DFT results

polar Pca2₁ HfO2 with cation-site fractions of 6.25% Sc and 6.25% P (no applied stress, random alloy modelled by one Hf28Sc2P2O64 SQS, single-domain, axis convention: 1 the longest axis, 3 parallel to P on the fluorite-referenced branch) was studied in r²SCAN+rVV10, where its e33^clamped-ion equals 0.51 C m⁻², its ion-relaxation contribution to e33 equals -1.93 C m⁻² and its clamped-ion component C33 of the elastic tensor equals 456 GPa. Within PBEsol on HSE06 geometries, the Sr_Hf–Li_i center in baddeleyite-type hafnium(IV) oxide (charge 0, spin 1/2, about C1 symmetry, nucleus: Hf with 7 O at 1.96 to 2.26 Å, 2.26 Å from the atom with the most spin) (remark: this charge is never the stable one) is found to have a spin density integrated over the atom's Voronoi cell of -0.009 electrons.